The recoil ejection of W from the surface of W(110), with half a layer of O in threefold hollows (2×1) (kick along the outward normal to the W atom, which has 10 W-W and 2 W-O bonds to the surface and lies 1.14 Å below the highest atom, 1.13 nm² cell at 0 K, one trajectory after a recoil of 14.23 eV) was studied in r2SCAN molecular dynamics, where its magnetic moment within the W's atomic spheres (at 14.84 fs) equals 0.00 μB, its magnetic moment within the W's atomic spheres (at 27.92 fs) equals 0.86 μB, its magnetic moment within the W's atomic spheres (at 44.95 fs) equals 2.17 μB, its magnetic moment within the W's atomic spheres (at 62.92 fs) equals 2.42 μB, its magnetic moment within the W's atomic spheres (at 80.92 fs) equals 2.66 μB and its magnetic moment within the W's atomic spheres (at 104.92 fs) equals 3.63 μB.